Computed values

WZr15N16(20-21) in P-6m2 / r²SCAN / E_surf 2.16 J/m2
Pt6GeSi(301) in I-42m / r²SCAN / E_surf 1.50 J/m2
ZrSc2N3(001) in I4/mmm / r²SCAN / E_surf 1.55 J/m2
GaSr4KAs2Te3(120) in P42/m / r²SCAN+rVV10 / E_surf 0.49 J/m2
AlFeLi2O4(110) in Pc / r²SCAN+U (remark: may be polar) / E_surf 1.50 J/m2
Cd8Cu16GeSi8Te7S24(111) in Cm / r²SCAN / E_surf 0.42 J/m2
Sc3C2 in P3m1, (10-11) surface / r²SCAN (remark: may be polar) / E_surf 1.24 J/m2
WTi6Sc2N9(011) in P1 / r²SCAN / E_surf 1.37 J/m2